Computed values

| compound | symmetry | case | functional | remark | average displacement of first-nearest-neighbor atoms away from the defect site [Å] | largest host-atom relaxation distance [Å] |
|---|---|---|---|---|---|---|
| Ba3SbO6 | R-3 | neutral O vacancy, 30-atom cell | DFT-r2SCAN | - | -0.033 | 1.253 |
| Pb2AuI7 | P-1 | neutral I vacancy (site 4 of 4), 30-atom cell | DFT-r2SCAN | - | 0.413 | 0.523 |
| C₂N₄SrZn | P2₁/m | neutral vacant strontium site, 32 atoms per supercell | DFT-r2SCAN | - | 0.127 | 0.191 |
| CaLa2Zn | P4mm | neutral La vacancy (13-fold site), 32-atom cell | DFT-r2SCAN | - | -0.129 | 2.491 |
| As₃GaIn₅P₃ | Pm | neutral vacant indium site (site 4 of 5), 24 atoms per supercell | DFT-r2SCAN | - | -0.153 | 0.279 |
| BaLaFeBiO6 | Cm | neutral O vacancy (site 2 of 4), 30-atom cell | DFT-r2SCAN | - | -0.205 | 0.553 |
| Fe3CuSb12 | R-3 | neutral Cu-on-Sb antisite (next to 1 Cu, 1 Fe and 2 Sb), 32-atom cell | DFT-r2SCAN | doubtful | -0.067 | 0.240 |
| HfZr2S6 | P-3m1 | neutral S vacancy (next to 3 S and 4 Zr), 36-atom cell | DFT-r2SCAN | - | -0.161 | 0.667 |
| Cu₆Pd | R3̄m | neutral vacant palladium site, 28 atoms per supercell | DFT-r2SCAN | - | -0.209 | 0.219 |
| Zr5AlSn2 | C2/c | neutral Al vacancy, 32-atom cell | DFT-r2SCAN | - | -0.011 | 0.051 |
| CaCu₁₁Si | P1̄ | neutral vacant copper site (next to 10 Cu), 26 atoms per supercell | DFT-r2SCAN | - | -0.038 | 0.100 |
| Ag₃Ba₂GaIn₄ | P4̄m2 | neutral vacant silver site (4-fold site), 30 atoms per supercell | DFT-r2SCAN | - | -0.405 | 0.429 |